DFT results

[DFT-PBEsol] Nb2Cu in #140, (101) surface plane, slab thickness = 3.8 Å: density of states within about 0.2 eV of the Fermi level = 1.040 states/eV per atom
[DFT (r2SCAN)] Ti2NbAl9 in Immm, (001) surface, 5.7 Å film: surface energy = 1.98 J/m²
[DFT-PBEsol] Ca2HfZrSb4 in P2/m, neutral Hf-on-Zr antisite, 32-atom cell: density of states within about 0.4 eV of the Fermi level = 0.272 states/eV per atom
[DFT-PBEsol] Zr3FeN in Cmcm: bulk modulus = 175 GPa
[r2SCAN+D3(BJ)] Zr2Sn3S5Se5 in Cm: mean spacing of the layers = 6.092 Å
[DFT-PBEsol] Y6Rh5Ga in #12, neutral interstitial C, 24-atom supercell, referenced to the pure elements: formation energy = 0.81 eV
[TASK] Mo2S2SeTe in #6, nanosheet, 2-layer stack: computed band gap = 0.79 eV
[DFT (LDA)] Mg5Pt6Al in #71: density of states within about 0.4 eV of the Fermi level = 0.230 states/eV per atom
[DFT (r2SCAN)] Pd5Ag2Te in I4mm, Se substituting for Te, 1 in 4: density of states within about 0.4 eV of the Fermi level = 0.429 states/eV per atom
[DFT-PBEsol] FrLiPo in #129: volume = 37.4 Å³ per atom
[DFT (r2SCAN)] Sc3NiGa3Ge2 in #189, (10-10) surface plane, slab thickness = 5.7 Å: work function = 3.79 eV
[hybrid DFT (HSE06)] Ba2Pb2Hf3ZrO12 in #115 (remark: doubtful): hole mass (harmonic mean over directions) = 1.517 m_e
[DFT-PBEsol] V3Ru in #225, neutral missing vanadium atom (next to 4 Ru and 4 V), 32-atom host supercell: density of states within about 0.4 eV of the Fermi level = 0.865 states/eV per atom
[HISS] Cr2TiO4 in #15, neutral Ti-on-Cr antisite, 28-atom host supercell: computed widest gap near the Fermi level = 2.373 eV, computed gap between filled and empty levels = 2.373 eV, net spin moment of the cell = 2 μB, largest spin moment on one atom = 3.216 μB
[SCAN+rVV10] Y4SbBi3 in P2/c, neutral Bi vacancy (site 1 of 3), 32-atom cell, from the pure elements (remark: doubtful: it includes the strain energy of another functional's geometry): formation energy = 3.20 eV
[PET-OMat-S (machine-learned potential)] Ba2MgCd in #123: formation energy = -0.18 eV per atom
[DFT (r2SCAN)] CoGe2 in #12: density of states within about 0.2 eV of the Fermi level = 0.459 states/eV per atom
[HISS] Nb2RuSi2 in #127, (100) surface plane, slab thickness = 6.1 Å: computed band gap = 0.00 eV
[hybrid DFT (HSE06)] Lu2O2Se in #164, (11-20) surface plane, slab thickness = 5.6 Å: computed band gap = 2.52 eV
[DFT (r2SCAN)] Ta3V2Mo3 in #71, (010) surface plane, slab thickness = 4.5 Å: surface energy = 2.84 J/m²
[rev-vdW-DF2] Pd8GaTe2 in #2, (001) surface plane, slab thickness = 12.7 Å (remark: doubtful: it includes the strain energy of another functional's geometry): surface energy = 0.80 J/m²
[DFT (r2SCAN)] CaAg8Zn4 in C2/m: lattice constant a = 10.67 Å, lattice constant b = 9.319 Å, lattice constant c = 5.203 Å
[hybrid DFT (HSE06)] TaMnCoGa in #216, Fe incorporated on the Co sublattice, substituted fraction x = 1/8 (remark: doubtful: it includes the strain energy of another functional's geometry): substitution energy = 1.35 eV
[r2SCAN+SOC] BaMgAu2Ga in #119, (100) surface plane, slab thickness = 6.6 Å (remark: doubtful: it includes the strain energy of another functional's geometry): surface energy = 0.81 J/m²